Computed values

Crystal, Space group, Functional, Remark, Result
PbMgSnSe3, Imm2, GGA-PBEsol, doubtful: the gap is so narrow that the bands may be inverted, orientationally averaged effective hole mass (harmonic average) 0.170 mₑ
NaAuBaSe2, P2/c, GGA-PBEsol, -, orientationally averaged effective hole mass (harmonic average) 0.672 mₑ; VRH shear modulus G 12.20 GPa; Young's modulus E in the Hill approximation 32.37 GPa; polycrystalline Poisson's ratio ν (Hill average) 0.327; longitudinal sound velocity vl (polycrystalline) 2.835 km s⁻¹
rubidium sodium titanium telluride (Rb2Na2TiTe4), C222, v2-sregTM, -, orientationally averaged effective hole mass (harmonic average) 0.939 mₑ
MoTeSe, Cm, rVV10, -, orientationally averaged effective hole mass (harmonic average) 1.240 mₑ; VRH shear modulus G 25.57 GPa; Young's modulus E in the Hill approximation 63.97 GPa; max. Γ phonon freq. (computed cell) 299.9 cm⁻¹; polycrystalline Poisson's ratio ν (Hill average) 0.251
Cd3 S2 Se2 Te1 Zn2, Imm2, optB88-vdW, doubtful: the gap is so narrow that the bands may be inverted, orientationally averaged effective hole mass (harmonic average) 0.190 mₑ
Mg2 Ra1 S2 Te1, Immm, GGA-PBEsol, doubtful, orientationally averaged effective hole mass (harmonic average) 0.397 mₑ
Hg1 Pb2 S2 Se1, P-3m1, OFR2, -, orientationally averaged effective hole mass (harmonic average) 0.500 mₑ
sodium gallium tin oxide (NaGaSnO4), I-4, GGA-PBEsol, -, orientationally averaged effective hole mass (harmonic average) 1.184 mₑ; VRH shear modulus G 18.01 GPa; Young's modulus E in the Hill approximation 46.91 GPa; stiffness matrix element C11 78.50 GPa; stiffness matrix element C12 31.87 GPa
Ge1 Hf1 O8 Sn2, Pmmm, r²SCAN+rVV10, -, orientationally averaged effective hole mass (harmonic average) 1.780 mₑ
Ca4N2BrI, R-3m, r²SCAN, -, orientationally averaged effective hole mass (harmonic average) 0.823 mₑ
Al2 As1 O8 Ta1, Cmmm, N12, -, orientationally averaged effective hole mass (harmonic average) 1.745 mₑ
Hf3SeS4Te, P1, r²SCAN+D3(BJ), -, orientationally averaged effective hole mass (harmonic average) 0.390 mₑ; max. Γ phonon freq. (computed cell) 317.5 cm⁻¹; mixing energy relative to Hf3Se5Te and Hf3S5Te in the R3 structure -0.003 meV per atom
Cl2 Ga1 I3 Na4, Cm, GGA-PBEsol, -, orientationally averaged effective hole mass (harmonic average) 2.113 mₑ; VRH shear modulus G 9.90 GPa; Young's modulus E in the Hill approximation 25.36 GPa; max. Γ phonon freq. (computed cell) 172.6 cm⁻¹; mixing energy relative to Na4GaI5 and Na4GaCl5 in the C2/m structure 24.55 meV per atom; polycrystalline Poisson's ratio ν (Hill average) 0.281
Ag1 In1 Se4 Si1, I-4, WC, -, orientationally averaged effective hole mass (harmonic average) 0.346 mₑ
Au4 Br1 Cl3, Amm2, r²SCAN, -, orientationally averaged effective hole mass (harmonic average) 0.317 mₑ
Ag2 S2 Se2 Sn1 Zn1, Fmm2, EV93, doubtful, orientationally averaged effective hole mass (harmonic average) 0.268 mₑ
Ge3 Hf1 Mg4 O12, P-1, r²SCAN, doubtful, orientationally averaged effective hole mass (harmonic average) 1.806 mₑ
Ba1 Ge1 Te2, R-3m, GGA-PBEsol, -, orientationally averaged effective hole mass (harmonic average) 0.408 mₑ; VRH shear modulus G 23.16 GPa; Young's modulus E in the Hill approximation 58.52 GPa; stiffness matrix element C11 66.98 GPa; stiffness matrix element C12 17.05 GPa
magnesium hafnium titanium nitride (Mg2HfTiN4), P2/m, WC, -, orientationally averaged effective hole mass (harmonic average) 0.422 mₑ
magnesium arsenide (MgAs4), P2_1/c, r²SCAN, -, orientationally averaged effective hole mass (harmonic average) 0.312 mₑ; max. Γ phonon freq. (computed cell) 286.1 cm⁻¹
S5 Se3 Zr4, Cm, rVV10, -, orientationally averaged effective hole mass (harmonic average) 0.296 mₑ; VRH shear modulus G 19.29 GPa; Young's modulus E in the Hill approximation 49.15 GPa; max. Γ phonon freq. (computed cell) 312.7 cm⁻¹; mixing energy relative to ZrS2 and ZrSe2 in the P63mc structure 2.553 meV per atom; polycrystalline Poisson's ratio ν (Hill average) 0.274
NaLi2TaSSe3, Cm, r²SCAN, doubtful, orientationally averaged effective hole mass (harmonic average) 2.356 mₑ
Al2InB2As5, Cm, r²SCAN, -, orientationally averaged effective hole mass (harmonic average) 0.319 mₑ; max. Γ phonon freq. (computed cell) 597.6 cm⁻¹; mixing energy relative to Al3B2As5 and In3B2As5 in the Imm2 structure 6.828 meV per atom
Hg4 Mg2 Se1 Te5, Cm, HSE06, -, orientationally averaged effective hole mass (harmonic average) 0.149 mₑ